Calculated properties

crystal  system  functional  remark  result
bare Ge(100) p(2×2) surface with tilted dimers  surface Ge atom (bonded to 3 Ge, and to O of the adsorbate; 0.7 Å below the adsorbate-free surface's top heavy atom) beside intact adsorbed acetic acid, adsorbate coverage of 0.78 per nm²  r2SCAN ΔSCF on r2SCAN+rVV10 geometries  a 3p hole stands in for the 3d one  core-level Ge 3d5/2 binding energy (from the vacuum level of the adsorbate-free surface, calibrated to one measured line) 34.32 eV; core-level Ge 3d5/2 binding-energy shift (relative to the substrate's own line) 0.52 eV; initial-state part of the Ge 3d5/2 shift (relative to the substrate's own line) 0.36 eV; final-state (screening) part of the Ge 3d5/2 shift (relative to the substrate's own line) 0.16 eV
bare Si0.5Ge0.5(100), with buckled dimers (p(2×2))  surface Ge atom (bonded to H and 3 Si; 0.4 Å below the adsorbate-free surface's top heavy atom) beside reacted HCl (split into Cl (on Si) and H (on Ge)), coverage 0.82 per nm²  HSE06 ΔSCF on r2SCAN+rVV10 geometries  one random arrangement of the alloy; a 3p hole stands in for the 3d one; other products may be lower  core-level Ge 3d5/2 binding energy (from the vacuum level of the adsorbate-free surface, calibrated to one measured line) 34.22 eV; core-level Ge 3d5/2 binding-energy shift (relative to the substrate's own line) 0.28 eV